r2SCAN ΔSCF on r2SCAN+rVV10 geometries run on hydroxylated hexagonal La2O3(0001), with 10.0 OH per nm², Ti atom (in Cl3Ti; bonded to 3 Cl, and to 3 O of the surface) of the adsorbed product of the step O-H* + TiCl4 → O-TiCl3* + HCl, coverage 0.83 per nm² (remark: not checked against measurements; one of several forms of this termination; the surface is metastable, as it has a lower form; the product may have lower forms; less sure for a transition metal in a compound) finished: initial-state part of the Ti 2p3/2 shift (relative to Ti bonded to 4 Cl in gaseous TiCl4) = -2.27 eV
r2SCAN ΔSCF on r2SCAN+rVV10 geometries run on clean (001)-oriented C54 TiSi2 surface, surface Ti atom (bonded to 8 Si, and to Cl of the adsorbate; 0.1 Å above the adsorbate-free surface's top heavy atom; one of 2 alike) beside intact adsorbed MoCl5, adsorbate coverage of 0.64 per nm² (remark: its lab check passed, but had no case like this; the thin slab distorts; the surface is metastable, as it has a lower form; at best metastable, as a reacted form is lower) finished: initial-state part of the Ti 2p3/2 shift (relative to the substrate's own line) = 1.06 eV
r2SCAN ΔSCF on r2SCAN+rVV10 geometries run on clean anatase TiO2(101), surface Ti atom (bonded to 5 O, and to N of the adsorbate; 0.7 Å below the adsorbate-free surface's top heavy atom) beside intact adsorbed benzotriazole, adsorbate coverage of 0.86 per nm² (remark: its lab check passed, but had no case like this; less sure for a transition metal in a compound) finished: initial-state part of the Ti 2p3/2 shift (relative to the substrate's own line) = -0.18 eV